| crystal | system | functional | remark | result |
|---|---|---|---|---|
| gas-phase reaction TiCp2Cl2 + HF → TiCp2FCl + HCl | - | transition-state theory on PBE0-D3(BJ) | not checked against measurements; the barrier from the reactants' complex may be much higher | log10 of the rate per molecule in s⁻¹ under 100 Pa of the co-reactant (200 °C) -2.7; log10 of the rate per molecule in s⁻¹ under 100 Pa of the co-reactant (300 °C) -1.8; log10 of the rate per molecule in s⁻¹ under 100 Pa of the co-reactant (400 °C) -1.1 |
| gas-phase reaction WO2Cl2 + NH3 → WO2Cl(NH2) + HCl | - | transition-state theory on CCSD(T)//PBE0-D3(BJ) | not checked against measurements; the barrier from the reactants' complex may be much higher | log10 of the rate per molecule in s⁻¹ under 100 Pa of the co-reactant (200 °C) -4.5; log10 of the rate per molecule in s⁻¹ under 100 Pa of the co-reactant (300 °C) -3.2; log10 of the rate per molecule in s⁻¹ under 100 Pa of the co-reactant (400 °C) -2.3 |
| gas-phase reaction Ir(iPr-amd)(CO)2 + NH3 → Ir(NH2)(CO)2 + HiPr-amd | iPr-amd: N,N'-diisopropylacetamidinato | transition-state theory on ωB97M-V//PBE0-D3(BJ) | not checked against measurements; the saddle lies below the separated products; the barrier from the reactants' complex may be much higher | log10 of the rate per molecule in s⁻¹ under 100 Pa of the co-reactant (200 °C) -6.0; log10 of the rate per molecule in s⁻¹ under 100 Pa of the co-reactant (300 °C) -3.4; log10 of the rate per molecule in s⁻¹ under 100 Pa of the co-reactant (400 °C) -1.5 |
| gas-phase reaction SiH2(NMe2)2 + H2O → SiH2(NMe2)(OH) + HNMe2 | - | transition-state theory on r2SCAN-D4//PBE0-D3(BJ) | not checked against measurements; the barrier from the reactants' complex may be much higher | log10 of the rate per molecule in s⁻¹ under 100 Pa of the co-reactant (200 °C) -3.9; log10 of the rate per molecule in s⁻¹ under 100 Pa of the co-reactant (300 °C) -2.9; log10 of the rate per molecule in s⁻¹ under 100 Pa of the co-reactant (400 °C) -2.1 |
| the gas-phase reaction In(NEt2)3 + H2O → In(NEt2)2(OH) + HNEt2 | - | transition-state theory on r2SCAN-D4//PBE0-D3(BJ) | not checked against measurements; the saddle lies below the separated products; the reactants first form a complex; the barrier from the reactants' complex may be much higher; at the collision or kT/h limit | log10 of the rate per molecule in s⁻¹ under 100 Pa of the co-reactant (200 °C) 7.0; log10 of the rate per molecule in s⁻¹ under 100 Pa of the co-reactant (300 °C) 6.9 |
| gas-phase reaction BCl3 + H2O → BCl2(OH) + HCl | - | transition-state theory on ωB97M-V//PBE0-D3(BJ) | not checked against measurements; the barrier from the reactants' complex may be much higher | log10 of the rate per molecule in s⁻¹ under 100 Pa of the co-reactant (200 °C) -1.4; log10 of the rate per molecule in s⁻¹ under 100 Pa of the co-reactant (300 °C) -0.6; log10 of the rate per molecule in s⁻¹ under 100 Pa of the co-reactant (400 °C) 0.0 |
| gas-phase reaction Ru(Me-amd)2 + H2O → Ru(OH)(Me-amd) + HMe-amd | Me-amd: N,N'-dimethylacetamidinato | transition-state theory on ωB97M(2)//PBE0-D3(BJ) | not checked against measurements; the saddle lies below the separated products; the barrier from the reactants' complex may be much higher | log10 of the rate per molecule in s⁻¹ under 100 Pa of the co-reactant (200 °C) -5.6; log10 of the rate per molecule in s⁻¹ under 100 Pa of the co-reactant (300 °C) -3.0; log10 of the rate per molecule in s⁻¹ under 100 Pa of the co-reactant (400 °C) -1.1 |
| gas-phase reaction TaF5 + H2 → TaHF4 + HF | - | transition-state theory on ωB97M-V//PBE0-D3(BJ) | not checked against measurements; the saddle lies below the separated products | log10 of the rate per molecule in s⁻¹ under 100 Pa of the co-reactant (200 °C) -12.2; log10 of the rate per molecule in s⁻¹ under 100 Pa of the co-reactant (300 °C) -9.3; log10 of the rate per molecule in s⁻¹ under 100 Pa of the co-reactant (400 °C) -7.3 |
| gas-phase reaction CoBr2 + SiH4 → CoHBr + SiH3Br | - | transition-state theory on PBE0-D3(BJ) | not checked against measurements; the saddle lies below the separated products; oxidative addition wasn't searched | log10 of the rate per molecule in s⁻¹ under 100 Pa of the co-reactant (200 °C) -3.5; log10 of the rate per molecule in s⁻¹ under 100 Pa of the co-reactant (300 °C) -2.2; log10 of the rate per molecule in s⁻¹ under 100 Pa of the co-reactant (400 °C) -1.3 |
| gas-phase reaction RhCl(PF3)2 + H2 → RhH(PF3)2 + HCl | - | transition-state theory on CCSD(T)//ωB97M-V | not checked against measurements; the saddle lies below the separated products; oxidative addition wasn't searched | log10 of the rate per molecule in s⁻¹ under 100 Pa of the co-reactant (200 °C) -1.3; log10 of the rate per molecule in s⁻¹ under 100 Pa of the co-reactant (300 °C) 0.4; log10 of the rate per molecule in s⁻¹ under 100 Pa of the co-reactant (400 °C) 1.6 |
| gas-phase reaction Sn(dmap)2 + H2O → Sn(OH)(dmap) + Hdmap | dmap: 1-dimethylamino-2-propoxo | transition-state theory on ωB97M-V//PBE0-D3(BJ) | not checked against measurements; the saddle lies below the separated products; the barrier from the reactants' complex may be much higher | log10 of the rate per molecule in s⁻¹ under 100 Pa of the co-reactant (200 °C) -1.9; log10 of the rate per molecule in s⁻¹ under 100 Pa of the co-reactant (300 °C) -1.2; log10 of the rate per molecule in s⁻¹ under 100 Pa of the co-reactant (400 °C) -0.7 |
| gas-phase reaction MgEt2 + H2O → MgEt(OH) + C2H6 | - | transition-state theory on PBE0-D3(BJ) | not checked against measurements; the reactants first form a complex; the barrier from the reactants' complex may be much higher; at the collision or kT/h limit | log10 of the rate per molecule in s⁻¹ under 100 Pa of the co-reactant (200 °C) 7.0 |
| gas-phase reaction InCp3 + H2O → InCp2(OH) + CpH | - | transition-state theory on r2SCAN-D4//PBE0-D3(BJ) | not checked against measurements; the saddle lies below the separated products; the barrier from the reactants' complex may be much higher | log10 of the rate per molecule in s⁻¹ under 100 Pa of the co-reactant (200 °C) 0.6; log10 of the rate per molecule in s⁻¹ under 100 Pa of the co-reactant (300 °C) 0.7; log10 of the rate per molecule in s⁻¹ under 100 Pa of the co-reactant (400 °C) 0.8 |
| gas-phase reaction In(iPr-fmd)3 + NH3 → In(NH2)(iPr-fmd)2 + HiPr-fmd | iPr-fmd: N,N'-diisopropylformamidinato | transition-state theory on ωB97M-V//PBE0-D3(BJ) | not checked against measurements; the saddle lies below the separated products; the barrier from the reactants' complex may be much higher | log10 of the rate per molecule in s⁻¹ under 100 Pa of the co-reactant (200 °C) 2.4; log10 of the rate per molecule in s⁻¹ under 100 Pa of the co-reactant (300 °C) 2.8; log10 of the rate per molecule in s⁻¹ under 100 Pa of the co-reactant (400 °C) 2.9 |
| the gas-phase reaction WCl5 + NH3 → WCl4(NH2) + HCl | - | transition-state theory on CCSD(T)//PBE0-D3(BJ) | not checked against measurements; spin-orbit coupling is treated only roughly; the barrier from the reactants' complex may be much higher | log10 of the rate per molecule in s⁻¹ under 100 Pa of the co-reactant (200 °C) 0.5; log10 of the rate per molecule in s⁻¹ under 100 Pa of the co-reactant (300 °C) 0.9; log10 of the rate per molecule in s⁻¹ under 100 Pa of the co-reactant (400 °C) 1.2 |
| gas-phase reaction SiH3(NMe2) + HF → SiH2F(NMe2) + H2 | - | transition-state theory on ωB97M(2)//PBE0-D3(BJ) | not checked against measurements; the barrier from the reactants' complex may be much higher | log10 of the rate per molecule in s⁻¹ under 100 Pa of the co-reactant (200 °C) -9.3; log10 of the rate per molecule in s⁻¹ under 100 Pa of the co-reactant (300 °C) -7.3; log10 of the rate per molecule in s⁻¹ under 100 Pa of the co-reactant (400 °C) -5.8 |
| gas-phase reaction MoI3 + SiH4 → MoHI2 + SiH3I | - | transition-state theory on r2SCAN-D4//PBE0-D3(BJ) | not checked against measurements; the saddle lies below the separated products; oxidative addition wasn't searched | log10 of the rate per molecule in s⁻¹ under 100 Pa of the co-reactant (200 °C) -1.8; log10 of the rate per molecule in s⁻¹ under 100 Pa of the co-reactant (300 °C) -1.0; log10 of the rate per molecule in s⁻¹ under 100 Pa of the co-reactant (400 °C) -0.4 |
| gas-phase reaction SnI4 + HF → SnFI3 + HI | - | transition-state theory on ωB97M(2)//PBE0-D3(BJ) | not checked against measurements; the barrier from the reactants' complex may be much higher | log10 of the rate per molecule in s⁻¹ under 100 Pa of the co-reactant (200 °C) -7.0; log10 of the rate per molecule in s⁻¹ under 100 Pa of the co-reactant (300 °C) -5.2; log10 of the rate per molecule in s⁻¹ under 100 Pa of the co-reactant (400 °C) -3.9 |
| gas-phase reaction La(iPr-amd)3 + H2O → La(OH)(iPr-amd)2 + HiPr-amd | iPr-amd: N,N'-diisopropylacetamidinato | transition-state theory on r2SCAN-D4//PBE0-D3(BJ) | not checked against measurements; the saddle lies below the separated products; the reactants first form a complex; the barrier from the reactants' complex may be much higher; at the collision or kT/h limit | log10 of the rate per molecule in s⁻¹ under 100 Pa of the co-reactant (300 °C) 6.9 |
| gas-phase reaction TaMe5 + NH3 → TaMe4(NH2) + CH4 | - | transition-state theory on ωB97M(2)//PBE0-D3(BJ) | not checked against measurements; the barrier from the reactants' complex may be much higher | log10 of the rate per molecule in s⁻¹ under 100 Pa of the co-reactant (200 °C) -2.0; log10 of the rate per molecule in s⁻¹ under 100 Pa of the co-reactant (300 °C) -1.2; log10 of the rate per molecule in s⁻¹ under 100 Pa of the co-reactant (400 °C) -0.6 |
| gas-phase reaction Si(nPr)Cl3 + H2O → Si(nPr)Cl2(OH) + HCl | - | transition-state theory on PBE0-D3(BJ) | not checked against measurements; the barrier from the reactants' complex may be much higher | log10 of the rate per molecule in s⁻¹ under 100 Pa of the co-reactant (200 °C) -6.1; log10 of the rate per molecule in s⁻¹ under 100 Pa of the co-reactant (300 °C) -4.7; log10 of the rate per molecule in s⁻¹ under 100 Pa of the co-reactant (400 °C) -3.7 |
| gas-phase reaction MoO2Cl2 + NH3 → MoO2Cl(NH2) + HCl | - | transition-state theory on PBE0-D3(BJ) | not checked against measurements; the barrier from the reactants' complex may be much higher | log10 of the rate per molecule in s⁻¹ under 100 Pa of the co-reactant (200 °C) -4.1; log10 of the rate per molecule in s⁻¹ under 100 Pa of the co-reactant (300 °C) -2.8; log10 of the rate per molecule in s⁻¹ under 100 Pa of the co-reactant (400 °C) -2.0 |
| gas-phase reaction Rh(MeCp)(CO)2 + H2 → RhH(CO)2 + MeCpH | - | transition-state theory on r2SCAN-D4//PBE0-D3(BJ) | not checked against measurements; the saddle lies below the separated products; oxidative addition wasn't searched | log10 of the rate per molecule in s⁻¹ under 100 Pa of the co-reactant (200 °C) -10.5; log10 of the rate per molecule in s⁻¹ under 100 Pa of the co-reactant (300 °C) -8.0; log10 of the rate per molecule in s⁻¹ under 100 Pa of the co-reactant (400 °C) -6.2 |
| the gas-phase reaction InMe2(OiPr) + H2O → InMe2(OH) + iPrOH | - | transition-state theory on r2SCAN-D4//PBE0-D3(BJ) | not checked against measurements; the saddle lies below the separated products; the reactants first form a complex; the barrier from the reactants' complex may be much higher; at the collision or kT/h limit | log10 of the rate per molecule in s⁻¹ under 100 Pa of the co-reactant (300 °C) 6.9; log10 of the rate per molecule in s⁻¹ under 100 Pa of the co-reactant (400 °C) 6.9 |